Q: What does DFT (PBEsol) give for the (100) NdRh₂Ge₂ surface [I4/mmm] (8.2 Å thin film)?
A: The net magnetization is 0.70 μB/atom.

Task: estimate the hybrid DFT (HSE06) result for CuDySb$_2$ [P4/nmm, tetragonal].
Answer: net magnetization 1.17 μB/atom

Task: estimate the SOGGA result for the (010) facet of Mn$_3$NaO$_6$ [C2/m, monoclinic] (8.4 Å thick film).
Answer: net magnetization 1.00 μB/atom

Task: estimate the DFT (r2SCAN) result for a (10$\bar{1}$0) surface slab of Rh$_2$Cr (~12 Å thick, outermost Rh replaced by Ru) (remark: doubtful).
Answer: net magnetization 0.59 μB/atom

Q: What does vdW-DF-cx+SOC give for the (100) surface of CsCo2S2 [I4/mmm] (3.7 Å film)?
A: The net magnetization is 0.17 μB/atom.

Task: estimate the DFT (PBEsol) result for Co$_9$Y$_2$Lu [R$\bar{3}$m, rhombohedral].
Answer: net magnetization 0.82 μB/atom

Task: estimate the DFT (r2SCAN) result for Fe9Ge [C2/m].
Answer: net magnetization 2.29 μB/atom

Task: estimate the DFT (r2SCAN) result for Nb2MnSi2 [P4/mbm] (remark: not the ground state).
Answer: net magnetization 0.60 μB/atom

Q: What does r2SCAN+rVV10 give for the (001) facet of NiPd$_4$Fe$_4$ [I4/mmm, tetragonal] (3.6 Å thick film)?
A: The net magnetization is 1.73 μB/atom.

Q: What does DFT-LDA give for the (110) facet of SnRuMn$_2$ [F$\bar{4}$3m, cubic] (8.6 Å thick film) (remark: doubtful)?
A: The net magnetization is 0.85 μB/atom.

Task: estimate the PBEsol+SOC result for a nanosheet of Pt$_3$MnO$_8$ [R$\bar{3}$m, rhombohedral] (1-layer slab) (remark: not the ground state).
Answer: net magnetization 0.25 μB/atom

Task: estimate the hybrid DFT (HSE06) result for GaCoRhNb [F$\bar{4}$3m, cubic].
Answer: net magnetization 0.50 μB/atom

Task: estimate the revTPSS result for Mn$_2$NiCo [P4/mmm, tetragonal].
Answer: net magnetization 2.26 μB/atom

Task: estimate the DFT (PBEsol) result for FeMn$_3$BC$_3$ [Pm, monoclinic].
Answer: net magnetization 0.66 μB/atom

Task: estimate the hybrid DFT (HSE06) result for AlFeCrW [F$\bar{4}$3m, cubic].
Answer: net magnetization 0.25 μB/atom

Q: What does MS-B86bl give for CrCa$_3$N$_3$ [Cmcm, orthorhombic]?
A: The net magnetization is 0.14 μB/atom.

Q: What does r2SCAN+rVV10 give for the (10$\bar{1}$1) facet of Pd$_2$Cr$_2$C [R$\bar{3}$m, rhombohedral] (4.8 Å thick film) (remark: doubtful: the run may have ended in a false, metastable or unconverged electronic or spin state)?
A: The net magnetization is 0.92 μB/atom.

Task: estimate the BLYP+SOC result for RhFe$_2$Cr [I4/mmm, tetragonal] (remark: doubtful: the run may have ended in a false, metastable or unconverged electronic or spin state).
Answer: net magnetization 0.00 μB/atom

Q: What does DFT (PBEsol) give for the (101) facet of Fe$_8$Si [I4/mmm, tetragonal] (9.3 Å thick film)?
A: The net magnetization is 2.04 μB/atom.

Task: estimate the DFT (PBEsol) result for the (101) surface of Fe2Ir3Zn [P4/mmm] (10.4 Å film).
Answer: net magnetization 0.77 μB/atom

Q: What does hybrid DFT (HSE06) give for Co$_5$NiPt$_4$ [Cmmm, orthorhombic]?
A: The net magnetization is 1.35 μB/atom.

Q: What does SOGGA11 give for GaAlNi$_{12}$Fe$_2$ [I4/mmm, tetragonal]?
A: The net magnetization is 0.64 μB/atom.

Q: What does rMS-RPBEl give for the (110) facet of IrFeTi$_2$ [Fm$\bar{3}$m, cubic] (8.5 Å thick film)?
A: The net magnetization is 0.10 μB/atom.

Q: What does DFT (r2SCAN) give for a nanosheet of VTiHfSe$_6$ [Cm, monoclinic] (2-layer)?
A: The net magnetization is 0.14 μB/atom.